Simulation summary

ScNbGa (P4/nmm) was studied in r²SCAN, where its shortest Nb–Nb bond length equals 2.77 Å, its minimum niobium–gallium bond distance d_min equals 2.82 Å and its minimum scandium–gallium bond distance d_min equals 2.83 Å.

Within r²SCAN, La5MgIn4 (P4/mmm) is found to have a minimum lanthanum–indium bond distance d_min of 3.39 Å and a minimum lanthanum–magnesium bond distance d_min of 3.45 Å.

Within r2SCAN+rVV10, K2SeS5 (P1) is found to have a shortest S–S bond length of 2.01 Å, a minimum selenium–sulfur bond distance d_min of 2.14 Å and a minimum potassium–sulfur bond distance d_min of 3.21 Å.

LaIr6Sn4 (P-6m2) was studied in r²SCAN, where its minimum iridium–tin bond distance d_min equals 2.61 Å and its minimum lanthanum–tin bond distance d_min equals 3.29 Å.